Calculated properties

the reaction ScCp2Cl* → Sc(cyclo[CCHCHCHCH])CpCl* + H* on Al/Sc-terminated Al3Sc(111) precovered with 15.3 Al per nm², 2.03 nm² cell / RPBE//rev-vdW-DF2 (remark: the surface itself rearranges) / energy of the transition state relative to the gas-phase reactant: 1.06 eV
the reaction H2O2* → 2 OH* on Ir(111) precovered with 1.9 hfac per nm², 1.61 nm² cell, hfac: hexafluoroacetylacetonate / rev-vdW-DF2 (remark: this method missed its lab check on clean surfaces' barriers; the saddle has no imaginary mode on a rigid slab; any barrier to entering the layer is left out; the saddle is mainly another motion than the bond's breaking) / energy of the transition state relative to the gas-phase reactant: -0.88 eV
the reaction Ru(CH2CHCHCH2)(PhEt)* → Ru(CH2CHCHCH2)* + PhEt* on Ru(0001) precovered with 7.5 NH per nm², 1.59 nm² cell, PhEt: ethylbenzene / rev-vdW-DF2 (remark: this method missed its lab check on clean surfaces' barriers; the layer has a lower arrangement that the search missed; the saddle has no imaginary mode on a rigid slab; the top lies below the separated reactants or products) / energy of the transition state relative to the gas-phase reactant: -1.62 eV / energy of the transition state less that on the clean surface, both relative to the gas: 1.65 eV
PtCl2(CO)2(ads) → PtCl(CO)2(ads) + Cl(ads) on Si-terminated PtSi(011), axes b < a < c, at an Si precoverage of 15.8 nm⁻², surface cell area 1.58 nm² / rev-vdW-DF2 (remark: this method missed its lab check on clean surfaces' barriers; the barrier may be too high, as the path starts above the reactants' lowest state; the saddle has no imaginary mode on a rigid slab; the search may have missed a lower arrangement of the layer; the saddle is mainly another motion than the bond's breaking) / energy of the transition state relative to the gas-phase reactant: -1.10 eV